First-principles data

When the reaction O-BCl2* + H2O2 → O-BCl(OOH)* + HCl (co-reactant's ligand exchange; following O-H* + BCl3 → O-BCl2* + HCl; the grafted B is bonded to one O of the surface) on SiO2(101) (α-cristobalite, 4.9 single silanols/nm²) (1.63 nm² cell) is calculated with transition-state theory on r2SCAN+rVV10 (remark: this method missed its lab check on barriers; the products lie above the transition state), the log10 of the reaction rate per free site (s⁻¹) from the gas phase at 1 Torr and 400 °C is 4.2, the log10 of the first-order rate constant in s⁻¹ for barrier crossing from the adsorbed state at 100 °C is 9.5, the log10 of the first-order rate constant in s⁻¹ for barrier crossing from the adsorbed state at 200 °C is 10.1, the log10 of the first-order rate constant in s⁻¹ for barrier crossing from the adsorbed state at 300 °C is 10.5 and the log10 of the first-order rate constant in s⁻¹ for barrier crossing from the adsorbed state at 400 °C is 10.7.